Computed values

| Compound | System | Method | Remark | Packing density with the lowest energy per molecule (out of 2.16, 2.59 and 3.24) [molecules/nm²] |
|---|---|---|---|---|
| adsorbate-free AlN(101̄0) | ordered monolayer of the phosphonic acid C6H6F9O3P (R-PO(OH)2 → RPO3H* + H*, R = 1H,1H,2H,2H-perfluorohexyl, H* on a surface anion) | BEEF-vdW on rev-vdW-DF2 geometries | this kind of calculation missed its lab check; at one density or more, protons moved, so the layer isn't quite the equation's product | 3.24 |